Task: estimate the r2SCAN meta-GGA result for a vacancy of Ga next to interstitial H in β-Ga2O3 (space group C2/m) (remark: v_Ga–H_i(+2) can rearrange into a lower defect; the host may rearrange around v_Ga–H_i(+2); the host may rearrange around v_Ga–H_i(+1); v_Ga–H_i can rearrange into a lower defect).
Answer: transition level above valence band (+2/+1) 0.17 eV

Q: What does r2SCAN meta-GGA give for an excess electron self-trapped as a small polaron in LaV₃O₉ (space group P2₁/m)?
A: The trapping energy is 0.50 eV, the level below conduction band is 1.34 eV, the distortion energy is 0.84 eV and the hopping barrier is 0.18 eV.

Task: estimate the r²SCAN+U result for triclinic nickel(II) metavanadate (111̄) (terminated by 3 O over Ni).
Answer: empty surface states below conduction bottom 0.24 eV and tensile surface stress averaged over directions 0.8 N/m

Task: estimate the r²SCAN+rVV10 result for Ta₂PdSe₂S₄ (space group C2/m).
Answer: layer thickness between outermost nuclei 3.52 Å, layer spacing in the crystal 5.97 Å and shortest contact between layers 3.50 Å

Task: estimate the HSE06 hybrid DFT result for the silicon-fluorine pair (Si_Hf–Fᵢ) in m-hafnium(IV) oxide (remark: Si_Hf–F_i can rearrange into a lower defect).
Answer: metastable transition level above valence band (-1/-2) 5.41 eV and metastable transition level below conduction band (-1/-2) 0.28 eV

Task: estimate the r2SCAN meta-GGA result for a neutral nitrogen vacancy (V_N) in Zr₄Ni₂N (space group Fd3̄m) (under nitrogen-rich conditions).
Answer: unrelaxed formation energy 4.84 eV and change of net moment 0.0 μB

Task: estimate the r2SCAN meta-GGA result for the (101̄) facet of Ti₂S₃ (dititanium trisulfide) (space group C2/m) (terminated by Ti₂S₃ over Ti₂S₃).
Answer: work function 4.58 eV

Q: What does r2SCAN meta-GGA give for the (001) surface of Ce2CrN3 (space group Immm) (ending in N over Ce)?
A: The tensile surface stress averaged over directions is 4.6 N/m.

Task: estimate the r2SCAN meta-GGA result for ZrSnGe₂O₇ (100) (space group C2) (terminated by O over half a layer of O, Ge, half a layer of O and ZrSnO).
Answer: outer atoms move out from slab middle (O) -1.43 Å

Task: estimate the r2SCAN meta-GGA result for the (001) surface of BaPdSi2 (space group Pmmn) (ending in Ba over 2 Si).
Answer: tensile surface stress averaged over directions 0.5 N/m

Task: estimate the HSE06 hybrid DFT result for fluorine at the oxygen position (F_O) in tetragonal scheelite lutetium orthoniobate.
Answer: transition level above valence band (+1/0) 4.01 eV and transition level below conduction band (+1/0) 1.35 eV

Q: What does r2SCAN meta-GGA give for the silicon-vacancy pair (Si_Al–V_Al) in alpha-aluminum(III) oxide (remark: Si_Al–v_Al can rearrange into a lower defect)?
A: The transition level above valence band (+1/0) is 0.37 eV, the transition level above valence band (0/-1) is 0.72 eV and the transition level above valence band (-1/-2) is 1.02 eV.